{"formula": "SrLaIr", "sg": "P3m1", "case": "neutral La interstitial, 27-atom cell, from the pure elements", "xc": "r2SCAN", "formation energy [eV]": 0.79}